Simulation summary

tetragonal Ag3ZnCu2Y6 (No. 107) by GGA-PBEsol -> density of states within about 0.4 eV of the Fermi level 0.827 states/eV per atom, shear modulus (Hill average) 33.23 GPa, Young's modulus (Hill average) 86.87 GPa, highest zone-centre vibration of the computed cell 159.9 cm⁻¹, Poisson's ratio (Hill average) 0.307, longitudinal speed of sound in a polycrystal 4.236 km/s
trigonal GaIn5P5As (No. 156), neutral V(Ga) defect, supercell size: 48 atoms by GGA-PBEsol (remark: doubtful) -> calculated widest gap near the Fermi level 0.256 eV
Al2Cu2Ni, film, in (010) orientation,, approximately 7 Å in thickness, {001}-oriented in the parent tetragonal frame, indium in place of the outermost aluminum by HSE -> calculated band gap 0.00 eV
orthorhombic PdTl2Cl3Br (No. 38), Zn(Tl) defect, on 1 of 8 sublattice sites by r2SCAN+rVV10 -> substitution energy 1.45 eV